Computed values

Crystal, Symmetry, Functional, Remark, Enthalpy of formation [eV atom⁻¹], observed
In3Ga2BSb6, P3m1, SG4, -, 0.2, -
MoPtSe6V, Cm, DFT-HSE06, doubtful: it includes the strain energy of another functional's geometry, -0.6, -
B2CrV, Amm2, DFT-PBEsol, -, -0.7, -
AlCoMnPt, F-43m, DFT-PBEsol, -, -0.5, -
Ge4Hf2Ni4Ti, Immm, MACE-MPA-0 (machine-learned potential), -, -0.6, -
SiPb, I-4m2, AM05, -, 0.5, -
HfMo2Si2Zr, Pmn21, DFT-PBEsol, -, -0.8, -
β-PbO2, P42/mnm, DFT (LDA), doubtful: it includes the strain energy of another functional's geometry, -1.2, "formation enthalpy = -277 kJ/mol (rutile, 298 K)"
PdNi2Al, P4/mmm, AM05, doubtful: it includes the strain energy of another functional's geometry, -0.5, -
WZnSi2, I-4m2, SevenNet-0 (machine-learned potential), -, -0.1, -
GaGe2Pt8, Immm, DFT-PBEsol, -, -0.3, -
CoGe2, P42/mnm, DFT (LDA), doubtful: it includes the strain energy of another functional's geometry, -0.1, -